formula	space group	system	functional	remark	result
ordered Sn₀.₁₂₅Si₀.₃₇₅Ge₀.₅	P4̄3m	+2% equibiaxial strain in (001)	PBEsol	-	energy relative to the unstrained structure 6.814 meV/atom; avg. in-plane stress (+ = tension) 2.392 GPa
brucite MgH₂O₂	-	+6.75% [0001]/[11̄00] shear strain	LDA	-	energy relative to the unstrained structure 3.539 meV/atom; τ_shear 2.153 GPa
ordered Hf₀.₂₅Zr₀.₂₅Ti₀.₅O₂	P4̄m2	(110)-plane biaxial strain: -2.4%, cell clamped out of plane	PBEsol	-	energy relative to the unstrained structure 19.70 meV/atom; avg. in-plane stress (+ = tension) -10.39 GPa
ordered NiGe₀.₅Si₀.₅	P2₁/m	+1.6% equibiaxial strain in (100)	RPBE	doubtful	energy relative to the unstrained structure 3.607 meV/atom
Cd₂OS	P3m1	(0001)-plane biaxial strain: +3.6%, cell clamped out of plane	optB86b-vdW	-	energy relative to the unstrained structure 22.71 meV/atom; avg. in-plane stress (+ = tension) 4.609 GPa
ZnAl	R3̄m	+2% equibiaxial strain in (0001)	PBE	doubtful	energy relative to the unstrained structure 3.181 meV/atom
ThOs₂B₂	Fddd	+1.5% equibiaxial strain in (010)	SevenNet-l3i5 (machine-learned potential)	-	energy relative to the unstrained structure 6.418 meV/atom; avg. in-plane stress (+ = tension) 4.387 GPa
Ta₅TiC₆	Cmmm	uniaxial strain ε = -0.75% along [100]	PET-MAD-S 1.6 (machine-learned potential)	-	energy relative to the unstrained structure 1.163 meV/atom; stress along the uniaxial loading direction (positive for tension) -4.618 GPa